Computed values

Crystal  Space group  System  Theory  Remark  Result
Sn-Au-Ag-In compound SnAuAgIn  I-4m2, #119  -  HSE  -  lowest zone-center optical phonon frequency (negative if imaginary) 43.16 cm-1
Ca4HgO5 (calcium mercury oxide)  I4/m, #87  -  r²SCAN  -  lowest zone-center optical phonon frequency (negative if imaginary) 99.12 cm-1
Sn3Ge2  Imm2  -  GGA-PBEsol  -  lowest zone-center optical phonon frequency (negative if imaginary) 34.48 cm-1
PdKO6Br  P312, #149  -  r2SCAN+D3(BJ)-ATM  -  lowest zone-center optical phonon frequency (negative if imaginary) 110.3 cm-1; average high-frequency dielectric constant 4.563; polarization-averaged long-wavelength refractive index 2.136
Lu2Ge2O7  Fd-3m, #227  using the Lu2Si2O7 cell parameters  r²SCAN  -  lowest zone-center optical phonon frequency (negative if imaginary) 78.73 cm-1; average high-frequency dielectric constant 4.014; polarization-averaged long-wavelength refractive index 2.003; refractive index difference n_e − n_o 0.000
SrAgCuGe2 (strontium silver copper germanide)  I-4m2, #119  -  PET-OMat-S (machine-learned potential)  -  lowest zone-center optical phonon frequency (negative if imaginary) 60.68 cm-1
MnFe2Al  Fm-3m  on the lattice of MnFe2Ga  HSE  doubtful  lowest zone-center optical phonon frequency (negative if imaginary) -345.0 cm-1
Al4GeHfO10  Amm2  -  SevenNet-0+D3(BJ) (machine-learned potential)  -  lowest zone-center optical phonon frequency (negative if imaginary) 117.0 cm-1
3R graphite (C)  -  sheared by +3.38% between the [1-100] and [11-20] axes  GFN1-xTB (tight binding)  -  lowest zone-center optical phonon frequency (negative if imaginary) 763.5 cm-1
ordered Hf0.5Ti0.5Au  P4mm, #99  P = 2.5 GPa  GGA-PBEsol  -  lowest zone-center optical phonon frequency (negative if imaginary) 103.7 cm-1
YCrO3 (yttrium chromium oxide)  R-3c, #167  using the LaCrO3 cell parameters  GGA-PBEsol  -  lowest zone-center optical phonon frequency (negative if imaginary) -138.7 cm-1
Zn3Hg3Se4Te2  Cm, #8  P = 0.5 GPa  r²SCAN  -  lowest zone-center optical phonon frequency (negative if imaginary) 16.70 cm-1
Zn6Te5S  Cm, #8  under biaxial strain of +1% in the (001) plane  rVV10  -  lowest zone-center optical phonon frequency (negative if imaginary) 27.71 cm-1
Ba2CuAgCd2S5  Cm  +2.25% biaxial strain in the (001) plane  MACE-MPA-0+D3(BJ) (machine-learned potential)  -  lowest zone-center optical phonon frequency (negative if imaginary) 39.66 cm-1
A15 AuV3  -  under biaxial strain of +1.6% in the (110) plane  PET-MAD-S 1.6 (machine-learned potential)  -  lowest zone-center optical phonon frequency (negative if imaginary) 72.01 cm-1
LiZrSe2 (lithium zirconium selenide)  P-3m1, #164  +0.75% [0001] uniaxial strain  MACE-MPA-0 (machine-learned potential)  -  lowest zone-center optical phonon frequency (negative if imaginary) 127.1 cm-1